Calculated properties

Al<sub>5</sub>Ni<sub>2</sub>RuCo<sub>2</sub> (space group P4mm, No. 99), uniaxial strain ε = -3% along [001]
functional: N12
calculated E<sub>gap</sub>: 0.00 eV

nickel germanate (space group Fd-3m, No. 227)
functional: PBEsol+U
net spin moment: 0.57 μB/atom

SbGaO3 (space group P4mm)
functional: HSE06+D3
calculated E<sub>g</sub> (direct): 3.250 eV
harmonic average of the effective mass of holes over crystal directions: 0.545 m0

rhombohedral perovskite LAO
functional: TASK
m<sub>e</sub>*: 0.79 m0

Pt7Mn4 (space group P-1)
functional: r2SCAN
remark: not the ground state; doubtful: the average over energy may be far from the value at the Fermi level itself, and can even change the other way
average DOS within approximately ±0.4 eV of the Fermi level: 0.570 states/eV per atom

AlFeRuCr (space group F-43m, No. 216)
functional: RPA@PBEsol
remark: doubtful: it includes the strain energy of another functional's geometry
E<sub>form</sub>: -0.25 eV per atom

platinum ditelluride (space group P6<sub>3</sub>mc, No. 186)
functional: v2-sregTM
average DOS within approximately ±0.2 eV of the Fermi level: 0.334 states/eV per atom

Mg<sub>2</sub>SnF<sub>6</sub> (space group P-62m, No. 189), uniaxial strain ε = -0.5% along [0001]
functional: PBEsol
minimum optical phonon frequency ω<sub>min</sub> at the Γ point (imaginary modes negative): 42.10 1/cm
relative permittivity ε<sub>r</sub> (electronic contribution, averaged over directions): 2.590
isotropically averaged refractive index n(λ → ∞): 1.609
birefringence n<sub>∥</sub> − n<sub>⊥</sub> relative to the optic axis: 0.021

Ag4WO5 (space group I4/m), +2% biaxial strain in the (001) plane
functional: r2SCAN
lattice constant a: 8.676 Å
c-axis length: 3.791 Å
density: 8.093 g/cm3
⟨d<sub>NN</sub>⟩: 2.079 Å
distance from oxygen to the closest atom in its first coordination shell: 1.895 Å
longest O–neighbour distance in the first coordination sphere: 1.935 Å

AuW<sub>3</sub> (space group Pm-3n, No. 223), uniaxial strain ε = +1.6% along [111]
functional: HISS
strain-induced change in total energy: -0.431 meV/atom
uniaxial stress (+ tensile, − compressive): -0.337 GPa

Ge<sub>2</sub>Mg<sub>2</sub>STe<sub>3</sub> (space group P4/mmm, No. 123)
functional: SevenNet-0 (machine-learned potential)
E<sub>form</sub>: -0.50 eV per atom

ZnSnMg<sub>2</sub>Se<sub>4</sub> (space group C2/m, No. 12)
functional: PET-OMat-S+D3(BJ) (machine-learned potential)
remark: without LO-TO splitting
ω<sub>max</sub>(Γ): 254 1/cm